Li2H6PtO6 (P-3, No. 147), 2D form, layer count 1 / rev-vdW-DF2 / cleavage energy: 0.72 J/m2
PtPdSe4 (C2/m, No. 12), 2D form, layer count 1 / rVV10 / cleavage energy: 0.59 J/m2